Computed values

* TaMoSe4 (space group P-6m2), Bi substituting for Mo, 1 in 4: rev-vdW-DF2 a 3.481 angstrom, unit-cell parameter c 12.76 angstrom, average distance from the dopant site to its 6 nearest neighbors 2.793 angstrom, per-atom volume change ΔV/V$_0$ 4.817 %
* HgZnS$_2$ (space group P3m1, trigonal), neutral Hg on the Zn site, 36-atom cell, from the pure elements: DFT (PBEsol) ΔE$_f$ 1.17 eV
* ringwoodite (dimagnesium silicate), Ga-for-Si substitution, 25% Ga: vdW-DF-C09 M$_{tot}$ per cell 1 Bohr magnetons, largest single-site spin moment (m$_{max}$) 0.155 Bohr magnetons
* YAuO$_2$ (space group P6$_3$/mmc, hexagonal), neutral missing O atom, under -1.5% of biaxial strain in the (0001) plane, 32-atom cell: DFT (PBE) mean outward relaxation of the nearest neighbours around the defect -0.186 angstrom, largest displacement of a host atom 0.849 angstrom
* YFe$_2$B$_2$ (100) (space group I4/mmm, tetragonal), 3.6 Å film: vdW-DF-cx work function φ 2.61 eV
* Na7Al3O8 (space group P-1), neutral Li interstitial, 36-atom cell: DFT (LDA) calculated widest DOS gap near the Fermi level E$_F$ 2.852 eV, calculated HOMO-LUMO gap 0.000 eV
* alpha-trisilicon tetranitride (space group P31c, trigonal), neutral missing Si atom (site 2 of 2), 28-atom cell: DFT (PBEsol) M$_{tot}$ per cell 3.999 Bohr magnetons
* MgZnO$_2$ (10-10) (space group R-3m, rhombohedral), 3.5 Å film: PBEsol+D3 (remark: doubtful: it includes the strain energy of another functional's geometry) E$_{surf}$ 2.16 J m-2
* rock-salt NaF (space group Fm-3m), (001) surface, 4.7 Å film: HSE06@PBE calculated smallest valence-to-conduction band gap at the same k-point 7.540 eV; vs measured: bulk NaF (NaCl structure, Fm-3m): band gap = 11.6 eV
* Ir$_2$Se$_3$ (iridium sesquiselenide) (space group Pbcn, orthorhombic), (010)-oriented surface, 9.5 Å film: LAK work function φ 5.09 eV
* Li$_2$InGaO$_4$ (space group P-3m1, trigonal): GW (G0W0@PBEsol) calculated bandgap 3.54 eV
* tetradymite-type Sb2SeTe2 (space group R-3m), sheet, 2 layers: RPBE+D3(BJ) electron effective mass 0.10 m_0
* TiCuAl$_4$ (space group Cmmm, orthorhombic), neutral missing Al atom (site 3 of 5), 24-atom cell, from the pure elements: DFT (r2SCAN) ΔE$_f$ 0.67 eV
* CaH$_2$O$_2$ (space group P-3m1, trigonal), isolated sheet, 4 layers: vdW-DF-cx calculated bandgap 4.07 eV
* CoPt, (11-20) thin film, about 8 Å thick ({110} on the underlying cubic axes), with Fe for the outermost Co: optB88-vdW work function φ 4.68 eV
* CuSnO$_2$ (space group P4mm, tetragonal), isolated sheet, 3 layers: DFT (LDA) (remark: doubtful) energy of cleavage 0.29 J m-2
* GeSiO$_4$ (space group P-42$_1$m, tetragonal): HSE06@PBE calculated bandgap 4.82 eV
* NaLi$_2$H$_3$ (space group P-3m1, trigonal), Ca-for-Na substitution, 1 in 9: DFT (PBEsol) M$_{tot}$ per cell 1 Bohr magnetons, largest single-site spin moment (m$_{max}$) 0.119 Bohr magnetons
* Mg2CdZn2S5 (space group R3m): PET-OMat-S (machine-learned potential) average volume per atom 22.5 Å3/atom
* LuGaO$_3$ (space group P3m1, trigonal), under -3.6% of biaxial strain in the (0001) plane (on the ordered crystal's own axes): DFT (PBEsol) a 3.184 angstrom, unit-cell parameter c 6.752 angstrom
* NbMoCN (space group P3m1, trigonal): DFT (PBEsol) electronic density of states near the Fermi level (within about 0.4 eV) 0.365 states/eV per atom
* PtCuAl4 (space group P4/mmm), (101) surface, 10.1 Å film: PET-MAD-S 1.6 (machine-learned potential) E$_{surf}$ 1.23 J m-2
* RuPdGeSi (space group P21): PET-MAD-S 1.6 (machine-learned potential) Hill shear modulus 74.32 GPa, Hill Young's modulus E$_H$ 196.1 GPa, ν$_H$ 0.320, longitudinal wave velocity of the polycrystalline aggregate 5.516 km s⁻¹, transverse elastic wave velocity in the polycrystal 2.841 km s⁻¹, Debye characteristic temperature from elastic data 393.9 K
* TiSiC$_2$ (11-20) (space group P3m1, trigonal), 6.4 Å film: vdW-DF-C09 (remark: doubtful: it includes the strain energy of another functional's geometry) E$_{surf}$ 2.46 J m-2
* RuIr (space group P-6m2, hexagonal): vdW-DF2 electronic density of states near the Fermi level (within about 0.4 eV) 0.963 states/eV per atom
* MgGeN2 (space group P3m1), (11-20) surface, 12.8 Å film: PBE0@PBE IP 5.97 eV
* PbSbS$_2$Br (100) (space group C2/m, monoclinic), 6.8 Å film: DFT (r2SCAN) IP 5.35 eV
* MoWMn$_2$Co$_4$P$_4$ (space group Pm, monoclinic): DFT (PBEsol) density ρ 9.113 g/cm3, mean nearest-neighbor separation 2.259 angstrom, a 5.794 angstrom, unit cell dimension b 3.540 angstrom, unit-cell parameter c 6.657 angstrom, conventional unit cell angle β 90.01 degrees
* MoCoB (space group P-62m, hexagonal): DFT (PBEsol) magnetic moment 0.06 μB/atom
* Fe3Ga (space group P4/mmm), Al substituting for Ga, under -0.75% of biaxial strain in the (001) plane, 1 in 8: DFT (PBEsol) substitutional energy -0.15 eV
* AlCl3 (space group C2/m), freestanding sheet, 4-layer: DFT (LDA) IP 7.92 eV
* InAlN$_2$ (space group R-3m, rhombohedral), neutral missing In atom, 28-atom cell, from the pure elements: TPSS (remark: doubtful: it includes the strain energy of another functional's geometry) ΔE$_f$ 3.24 eV